Mg14ZnNiO16 (P4/mmm) by r²SCAN+U → modulus of rigidity (G) 129 GPa, elastic modulus (E) 309 GPa, Poisson ratio 0.20, D_calc 4.02 g/cm3, bulk modulus 171 GPa, universal anisotropy index A^U 0.14
Al1 La1 Te3 (#12) by r²SCAN+rVV10 → modulus of rigidity (G) 20.6 GPa, elastic modulus (E) 53.3 GPa, Poisson ratio 0.29, D_calc 5.55 g/cm3, bulk modulus 41.5 GPa, universal anisotropy index A^U 0.85
Ga1 Mg3 Pd2 (#227) by r²SCAN → modulus of rigidity (G) 42.3 GPa, elastic modulus (E) 110 GPa, Poisson ratio 0.30, D_calc 5.68 g/cm3, bulk modulus 90.8 GPa, universal anisotropy index A^U 0.26
Ga3 Mn1 Rh2 (#123) by r²SCAN → modulus of rigidity (G) 65.8 GPa, elastic modulus (E) 172 GPa, Poisson ratio 0.31, D_calc 9.50 g/cm3, bulk modulus 150 GPa, universal anisotropy index A^U 0.85